Simulation summary

GGA-PBEsol predicts that the Mo1 O8 V1 W2(010) surface (Cmm2) (slab thickness = 10.2 Å) has a net magnetic moment μ of 0.05 μ_B/atom.

vdW-DF-C09 predicts that the (001) surface of Co2PtNi8 (C2/m) (16.1 Å film) has a net magnetic moment μ of 0.82 μ_B/atom.

v2-sregTM predicts that the (100) surface of D022 VPd3 (I4/mmm) (3.8 Å film) (remark: not the ground state) has a net magnetic moment μ of 0.44 μ_B/atom.

HSE gives the Co1 Mn2 Ni1(100) surface (I-4m2) (slab thickness = 3.5 Å) a net magnetic moment μ of 2.84 μ_B/atom.

r²SCAN+rVV10 predicts that the Co2 Fe7(0001) surface (P-3m1) (slab thickness = 21.8 Å) has a net magnetic moment μ of 2.50 μ_B/atom.

HSE predicts that Pd13Ni2 (P-1) has a net magnetic moment μ of 0.48 μ_B/atom.

HSE predicts that a (001)-oriented slab of Fe2 Ni6 Pd1 (around 7 Å in thickness, indices relative to the ordered structure's axes, outermost Ni exchanged for Mn) (remark: doubtful: the cells may be in different spin or electronic states, so their differences needn't come from the stated change) has a net magnetic moment μ of 1.98 μ_B/atom.

r²SCAN predicts that a (001)-oriented slab of Fe1 Ir3 Ru1 (around 10 Å in thickness, indices relative to the ordered structure's axes, outermost Ir exchanged for Pt) (remark: doubtful) has a net magnetic moment μ of 0.36 μ_B/atom.

HSE gives the Co1 Nb8(100) surface (I4/mmm) (slab thickness = 14.4 Å) a net magnetic moment μ of 0.16 μ_B/atom.

r²SCAN gives a (010)-oriented slab of In1 Nb2 Ti2 (around 11 Å in thickness, indices relative to the ordered structure's axes, outermost In exchanged for Sn) (remark: doubtful: the cell isn't fully relaxed) a net magnetic moment μ of 0.48 μ_B/atom.

HSE gives the As2 La1 U1(110) surface (P4/mmm) (slab thickness = 8.8 Å) a net magnetic moment μ of 0.74 μ_B/atom.

In the lab, B1 Fe1 (Pnma) shows a saturation moment per atom of 0.56 μB (extrapolated to 0 K). GGA-PBEsol predicts that B1 Fe1 (I41/amd) has a net magnetic moment μ of 0.66 μ_B/atom.

vdW-DF predicts that an isolated sheet of Se8 V1 Zr3 (R-3m) (thickness of 2 layers) has a net magnetic moment μ of 0.10 μ_B/atom.

HSE predicts that a (110) film of Sc2CoGa (about 9 Å thick, with Ru for the outermost Ga) has a net magnetic moment μ of 0.32 μ_B/atom.

GGA-PBEsol gives the (100) surface of MgMnPd6 (I4mm) (7.8 Å film) a net magnetic moment μ of 0.58 μ_B/atom.

r²SCAN+rVV10 gives the Ag1 Cu1 F6(10-10) surface (R-3) (slab thickness = 4.5 Å) a net magnetic moment μ of 0.00 μ_B/atom.